First-principles data

We ran r²SCAN on TiTeS [P3m1] and found that its min. plasma freq. over all directions is 0.19 eV, its maximum plasma frequency over all directions is 2.11 eV, its root-mean-square Fermi speed ⟨v_F²⟩^(1/2) is 2.45 10⁵ m/s, its ρ × λ is 47.5 10⁻¹⁶ Ω m², its product of bulk resistivity and mean free path along the most favourable axis is 32.0 10⁻¹⁶ Ω m² and its current spin polarization (I_maj − I_min)/(I_maj + I_min) is 0.0 %.